Computed values

formula  symmetry  case  functional  remark  result  experimental value
AlNbO4  I41md  -  HSE12s  -  atomic volume 10 Å³ per atom  -
Sr2YScNi4Zn2  C222  on the lattice of Sr2YScPt4Zn2  OFR2  -  DOS within ~0.2 eV of EF 0.655 states/eV per atom  -
CuSeO3  P-1  at 2 GPa  r2SCAN+D4  not the ground state  computed energy gap 0.9 eV  CuSeO3 (phase not stated) at ambient pressure: band gap = 3.9 eV
ZrAuIn  F4̄3m  -  DFT (PBEsol)  -  ΔEf -0.5 eV/atom  -